DFT results

HfZrSi2C4 (space group Cm); r2SCAN+rVV10; energy of mixing from HfSiC2 and ZrSiC2 in the Cm structure -0.187 meV/atom